Within HSE06 hybrid DFT, Pb5Se2Te3 [Immm] is found to have a computed widest gap near the Fermi level of 0.911 eV and a computed gap between filled and empty levels of 0.911 eV.